- orthorhombic Co3Ru4Mo (Cmm2), neutral antisite molybdenum on the cobalt sublattice (Mo_Co) (site 2 of 2), 32 atoms per supercell: r2SCAN meta-GGA (remark: doubtful) net spin moment of the cell 13.56 μB
- tetragonal Ni5V4 (I4/mmm), zinc incorporated on the nickel sublattice (Zn_Ni) (next to 8 Ni and 4 V), on 1 of 15 sublattice sites: r2SCAN meta-GGA lattice constant a 8.017 Å, lattice constant c 3.259 Å, mean distance from the doped site to its 12 nearest neighbours 2.548 Å, change in volume per atom 0.965 %
- trigonal Pd2RhY3Mg3 (P31m), neutral boron interstitial (B_i), 27 atoms per supercell: v2-sregTM density of states within about 0.4 eV of the Fermi level 0.688 states/eV per atom
- orthorhombic ordered Mg0.2Zn0.8O (Immm), cadmium incorporated on the zinc sublattice (Cd_Zn) (site 1 of 2), on 1 of 20 sublattice sites: r²SCAN+SOC substitution energy 1.17 eV
- VCrFeSi (F-43m), (110) surface, 4.0 Å film: r2SCAN meta-GGA (remark: doubtful) net moment 0.74 μB/atom
- β-magnesium molybdate, nickel incorporated on the molybdenum sublattice (Ni_Mo) (site 2 of 2), on 1 of 4 sublattice sites: PBEsol+DMFT largest lasting moment of a d shell in the paramagnet 0.000 μB, largest instantaneous moment of a d shell 1.264 μB
- W4MoS10 (R3m), I substituting for S (site 5 of 10), 1 in 30: DFT-LDA (remark: doubtful: it includes the strain energy of another functional's geometry) substitution energy 1.91 eV
- orthorhombic TaCuRb2Se4 (Fddd), (010) surface, 17.3 Å thick layer: HSE06 hybrid DFT computed band gap 2.24 eV
- LiBa2CuP2 (P-6m2): SevenNet-l3i5 (machine-learned potential) (remark: without LO-TO splitting) top optical phonon 406 cm-1
- monoclinic In2Rb2As2O (C2/m): MACE-MPA-0 (machine-learned potential) shear modulus (Hill average) 13.50 GPa, Young's modulus (Hill average) 34.42 GPa, Poisson's ratio (Hill average) 0.274, longitudinal speed of sound in a polycrystal 3.015 km/s, transverse speed of sound in a polycrystal 1.681 km/s, elastic Debye temperature 183.3 K
- hexagonal SnSc4C2Sb (P-6m2), neutral vacancy on the antimony sublattice (V_Sb), vs. pure elements, 32 atoms/cell: DFT (PBEsol) defect formation energy 1.75 eV
- orthorhombic Pt2MoSiGe2 (Pmc2_1), neutral vacancy on the germanium sublattice (V_Ge) (next to 2 Ge, 1 Mo and 5 Pt), vs. pure elements, 24 atoms/cell: SCAN+rVV10 (remark: doubtful: it includes the strain energy of another functional's geometry) defect formation energy 2.65 eV
- orthorhombic Zn3Sr2O5 (Immm), (010) surface, 6.3 Å thick layer: DFT-LDA ionization energy 4.12 eV
- epsilon-nickel nitride: optB88-vdW density of states within about 0.4 eV of the Fermi level 0.712 states/eV per atom
- monoclinic TaHfS2Se2 (Cm), sheet, 2 layers thick: r²SCAN+SOC work function 5.31 eV
- tetragonal Al2ZnSc3 (P4/mmm): r2SCAN meta-GGA computed band gap 0.00 eV
- monoclinic Co2Mn3 (C2/c): DFT (PBEsol) bulk modulus 309 GPa
- monoclinic Nb6Ti2Zr (C2/m): HSE12s+SOC density of states within about 0.2 eV of the Fermi level 1.241 states/eV per atom
- rhombohedral GeSi8C (R3m), phosphorus incorporated on the silicon sublattice (P_Si) (site 1 of 8), on 1 of 32 sublattice sites: GFN1-xTB (tight binding) density of states within about 0.4 eV of the Fermi level 0.118 states/eV per atom
- cubic perovskite barium stannate, cobalt incorporated on the tin sublattice (Co_Sn), on 1 of 8 sublattice sites: MS0 computed gap between filled and empty levels 0.000 eV
- tetragonal CrHf2N3 (I4/mmm): HSE06 hybrid DFT (remark: doubtful: it includes the strain energy of another functional's geometry) energy of formation -1.41 eV/atom
- tetragonal Pd3FeTi4 (P4/mmm), (110) surface, 8.0 Å thick layer: DFT (PBEsol) density of states within about 0.2 eV of the Fermi level 1.171 states/eV per atom
- SrCuZnGe2 (P4/nmm): HSE03 computed band gap 0.00 eV
- Ta6V7 (R-3m), (10-11) surface, 4.3 Å film: r²SCAN+SOC work function 4.14 eV